Simulation summary

| Compound | System | Method | Remark | Result |
|---|---|---|---|---|
| N on O's site near the interface of amorphous Al2O3 on amorphous In3GaZn2O8 | 0.1 Å into the amorphous In3GaZn2O8 from interface 1, at a site bonded to 1 Al + 1 Ga + 1 In | TASK | one site in one model; a metastable level in HSE06; the glass itself may hold the carrier; not converged with the cell's size; the same calculation in HSE06 missed its lab check | transition level above valence band of amorphous In3GaZn2O8 (+1/0) 0.40 eV |
| N_O point defect close to the interface of amorphous HfO₂ on amorphous In₃GaZn₂O₈ | at a depth of 0.5 Å in amorphous In₃GaZn₂O₈ from interface 1, with 1 Ga, 1 Hf and 1 Zn nearest neighbors | TASK | one site in one model; the glass itself may hold the carrier; includes a wider rearrangement of the stack; the same calculation in HSE06 missed its lab check | transition level above valence band of amorphous In3GaZn2O8 (0/-1) 0.91 eV |